Formula, Space group, Case, Functional, Remark, Result
kyanite (Al₂SiO₅), -, conduction electrons, HSE06 + spin-orbit coupling, -, thermoelectric power at 300 K and a carrier density of 1e+18 cm⁻³ -379 μV/K; thermoelectric power at 300 K and a carrier density of 1e+19 cm⁻³ -191 μV/K; thermoelectric power at 300 K and a carrier density of 1e+20 cm⁻³ -57 μV/K
LiOH·H₂O, "C2/m, monoclinic", conduction electrons, r2SCAN + spin-orbit coupling, -, thermoelectric power at 300 K and a carrier density of 1e+18 cm⁻³ -418 μV/K; thermoelectric power at 300 K and a carrier density of 1e+19 cm⁻³ -226 μV/K; thermoelectric power at 300 K and a carrier density of 1e+20 cm⁻³ -76 μV/K
InPSe₃S, "P1, triclinic", p-type transport, r2SCAN + spin-orbit coupling, -, thermoelectric power at 300 K and a carrier density of 1e+18 cm⁻³ 470 μV/K; thermoelectric power at 300 K and a carrier density of 1e+19 cm⁻³ 277 μV/K; thermoelectric power at 300 K and a carrier density of 1e+20 cm⁻³ 126 μV/K; thermoelectric power at 300 K and a carrier density of 1e+21 cm⁻³ 88 μV/K
BaSr₂GaO₄F, "I4/mcm, tetragonal", conduction electrons, HSE06 + spin-orbit coupling, -, thermoelectric power at 300 K and a carrier density of 1e+18 cm⁻³ -371 μV/K; thermoelectric power at 300 K and a carrier density of 1e+19 cm⁻³ -184 μV/K; thermoelectric power at 300 K and a carrier density of 1e+20 cm⁻³ -54 μV/K
RbAgF₃, "I4/mcm, tetragonal", p-type transport, r2SCAN + spin-orbit coupling, "The undoped crystal's own electrons and holes change the coefficient by 10 μV/K or more up to 10²¹ per cm³ at 300 K, up to 10²¹ at 600 K and up to 10²¹ at 900 K, and the second set's often at heavier doping and lower temperature too. Those values, of which some even have their sign reversed, hang on the overlap, and on giving electrons and holes the same relaxation time. r2SCAN can close a real gap. HSE06 gives these bands no gap", thermoelectric power at 300 K and a carrier density of 1e+18 cm⁻³ -9 μV/K; thermoelectric power at 300 K and a carrier density of 1e+19 cm⁻³ -9 μV/K; thermoelectric power at 300 K and a carrier density of 1e+20 cm⁻³ -9 μV/K; thermoelectric power at 300 K and a carrier density of 1e+21 cm⁻³ -2 μV/K
SrZn₂As₂, "P3̄m1, trigonal", p-type transport, r2SCAN + spin-orbit coupling, "The undoped crystal's own electrons and holes change the coefficient by 10 μV/K or more up to 10¹⁹ per cm³ at 900 K, and the second set's often at heavier doping and lower temperature too. Those values hang on the gap, and on giving electrons and holes the same relaxation time. r2SCAN usually makes a gap too narrow. HSE06 gives these bands a gap of 1.05 eV", thermoelectric power at 300 K and a carrier density of 1e+18 cm⁻³ 360 μV/K; thermoelectric power at 300 K and a carrier density of 1e+19 cm⁻³ 194 μV/K; thermoelectric power at 300 K and a carrier density of 1e+20 cm⁻³ 81 μV/K; thermoelectric power at 300 K and a carrier density of 1e+21 cm⁻³ 30 μV/K
Ag2Sc2TiS6, P-31m, holes, HSE06 + spin-orbit coupling, -, thermoelectric power at 300 K and a carrier density of 1e+18 cm⁻³ 447 μV/K; thermoelectric power at 300 K and a carrier density of 1e+19 cm⁻³ 262 μV/K; thermoelectric power at 300 K and a carrier density of 1e+20 cm⁻³ 127 μV/K; thermoelectric power at 300 K and a carrier density of 1e+21 cm⁻³ 69 μV/K
wolframite-type ScNbO4, P2/c, electrons, r2SCAN + spin-orbit coupling, -, thermoelectric power at 300 K and a carrier density of 1e+18 cm⁻³ -622 μV/K; thermoelectric power at 300 K and a carrier density of 1e+19 cm⁻³ -426 μV/K; thermoelectric power at 300 K and a carrier density of 1e+20 cm⁻³ -247 μV/K; thermoelectric power at 300 K and a carrier density of 1e+21 cm⁻³ -140 μV/K